{"formula": "an O vacancy near the interface of monoclinic ZrO2(001) on amorphous SiO2", "case": "4.6 Å into the amorphous SiO2 from interface 2, at a site bonded to 2 Si", "xc": "HISS", "remark": "one site in one model; not converged with the cell's size; the same calculation in HSE06 missed its lab check", "thermodynamic transition level ε(+2/0) referenced to the valence band maximum of monoclinic ZrO₂ [eV]": 2.89}